DFT results

NbZn2Si [P4/mmm] by DFT-PBEsol → volume per atom 14.3 Å³ per atom
tetragonal BaGa₃Al₄ [P4/mmm] by DFT-PBEsol → intrinsic resistivity at 300 K 16.6 micro-ohm cm
trigonal Al₄N₃P [P3m1] by DFT (LDA) → DOS near E_F (about ±0.2 eV) 0.068 states/eV per atom
Ca2ZnO3 [P-3m1] by DFT-PBEsol → incompressibility 133 GPa
tetragonal WMoSn [I4/mmm], +1% biaxial strain in the (001) plane by hybrid DFT (HSE06) → volume per atom 18.7 Å³ per atom
tetragonal Li₂SrTiO₄ [I4̄2m] by LDA+U → lowest zone-center optical phonon frequency (negative if imaginary) 196.5 cm^-1
monoclinic Te₂AsPCl₂ [Pm] by HSE06+D3 → calculated energy band gap 1.48 eV
rhombohedral AgLaTe₂ [R3̄m] by DFT-PBEsol → volume per atom 29.8 Å³ per atom
tetragonal ordered In₀.₄Al₀.₆As [I4̄m2] by r2SCANh → calculated energy band gap 1.92 eV
rhombohedral ordered Ba₀.₈Ca₀.₂Te [R3̄m] by DFT-PBEsol → volume per atom 39.5 Å³ per atom
tetragonal ordered K₂Te₀.₅Se₀.₅ [P4/mmm], on the lattice of Rb4TeSe by PET-OMAD-S (machine-learned potential) (remark: without LO-TO splitting) → highest optical phonon frequency at Γ 129 cm^-1
monoclinic Sn₂GePb₅ [Pm] by DFT-PBEsol (remark: without LO-TO splitting) → highest optical phonon frequency at Γ 168 cm^-1
Cs5HF4 [C2/m] by DFT-PBEsol → hole effective mass (harmonic mean over directions) 0.330 m0
tetragonal MoCu₄Al₃ [P4/mmm] by DFT-PBEsol (remark: without LO-TO splitting) → highest optical phonon frequency at Γ 363 cm^-1
rhombohedral NaIrF₆ [R3̄m] by LAK (remark: doubtful: it includes the strain energy of another functional's geometry) → formation enthalpy -2.12 eV/atom
ScCoFeGe2 [I-4m2] by DFT-PBEsol (remark: without LO-TO splitting) → highest optical phonon frequency at Γ 348 cm^-1